compound & symmetry & functional & result \\
\hline
Ba2GaO5Sc & Imma & NEVPT2 & energy of the ⁴T2 crystal-field band of trivalent chromium 1.69 eV; energy of the ⁴T1(F) ligand-field band of trivalent chromium 2.71 eV \\
BaGaLa & Pmmn & r²SCAN+rVV10 & density 4.84 g cm⁻³; decomposition energy (negative if stable) 29 meV per atom; cohesive energy per atom 3.59 eV per atom; N(EF) 0.85 per eV per atom \\